Computed values

crystal & symmetry & case & experimental value & theory & remark & result \\
\hline
MoSeTe$_{3}$Ti & P3m1, no. 156 & [11$\bar{2}$0] axis strained uniaxially by -4.5% & - & optB86b-vdW & - & calculated band gap 0.00 eV \\
AlGa$_{3}$O$_{6}$ & Cm, no. 8 & -1.5% biaxial strain parallel to (001) & - & GGA-PBEsol & - & volume per atom 10.0 Å^3/atom \\
Mg3Se2Te & P63mc & - & - & r²SCAN & - & theoretical density 3.475 g cm⁻³; mean nearest-neighbour distance 2.606 Å; cell length a 4.333 Å; lattice parameter c 21.07 Å; mean Mg-site bond distance (CN = 4) 2.650 Å \\
AuSn & P6$_{3}$/mmc, no. 194 & using the PtSn cell parameters & - & GGA-PBEsol & - & density of states within about 0.2 eV of the Fermi energy 0.312 states/eV per atom; mean magnitude of the group velocity on the Fermi surface 11.26 10⁵ m/s \\
NiCo2Si2 & P3m1 & - & - & MACE-MPA-0 (machine-learned potential) & - & lowest optical phonon frequency at Γ (imaginary shown as negative) 147.3 1/cm \\
LaLuO$_{6}$Y$_{2}$ & P3m1, no. 156 & -0.75% biaxial strain parallel to (0001) & - & GGA-PBE & - & cell length a 3.684 Å; lattice parameter c 11.95 Å; theoretical density 6.951 g cm⁻³; mean nearest-neighbour distance 2.291 Å; smallest first-neighbour distance of yttrium 2.207 Å; longest Y bond length in the first coordination shell 2.588 Å \\
Hf$_{3}$Se$_{10}$V$_{2}$ & P$\bar{3}$m1, no. 164 & +1.5% biaxial strain parallel to (0001) & - & PBE+D3(BJ) & doubtful & magnetic moment per atom 0.15 μB/atom \\
GeBiSbTe4 & R3m & +1% biaxial strain in the (0001) plane & unstrained GeBiSbTe4 (trigonal, R-3m): band gap 0.2 eV & HSE & doubtful: the step to a band edge, which was taken from another method's bands, may not hold here & calculated smallest valence-to-conduction band gap at the same k-point 0.268 eV \\